Calculated properties

amorphous indium gallium zinc oxide with an atomic ratio of In:Ga:Zn = 5:1:3, metal atom (of those within 4 Å) whose 1s level changes most at interstitial H (charge +1) by r2SCAN ΔSCF (remark: not checked against measurements; a learned potential made the glass; some sites aren't minima in HSE06; some sites include a lasting rearrangement of the glass) => intersite spread in the chemical shift of the In 3d photoelectron binding energy (1σ, restricted to the 14 sites where that atom is In) 0.23 eV, intersite spread in the chemical shift of the Zn 2p photoelectron binding energy (1σ, restricted to the 8 sites where that atom is Zn) 0.15 eV
amorphous In-Ga-Zn oxide (In:Ga:Zn = 4:1:1), nearest metal to an H on metal at an O vacancy holding one H (charge -1; with two electrons trapped on metals) by r2SCAN ΔSCF (remark: not checked against measurements; a learned potential made the glass; most sites may ionize in a larger cell; some sites aren't minima in HSE06; some sites include a lasting rearrangement of the glass; most sites are probably less stable than at charge +1) => intersite spread in the chemical shift of the In 3d photoelectron binding energy (1σ, restricted to the 13 sites where that atom is In) 0.16 eV
amorphous In-Ga-Zn oxide (In:Ga:Zn = 3:1:2), metal with a share of the trapped electrons at interstitial H (charge -1; with two electrons trapped on metals) by HSE06 ΔSCF on r2SCAN geometries (remark: not checked against measurements; a learned potential made the glass; most sites may ionize in a larger cell; some sites aren't minima in HSE06; most sites include a lasting rearrangement of the glass; most sites are probably less stable than at charge +1) => intersite spread in the chemical shift of the In 3d photoelectron binding energy (1σ, restricted to the 34 sites where that atom is In) 0.33 eV